compound; system; theory; remark; energy of reaction per attached molecule starting from the unfunctionalised substrate and the gas (negative if downhill) [eV]
bare Cu(111); ordered monolayer of the carboxylic acid C9H18O2 (R-COOH → RCOO* + ½ H2, R = octyl), 5.21 molecules per nm², 2 per cell; optB88-vdW on rev-vdW-DF2 geometries; not checked against measurements; -1.58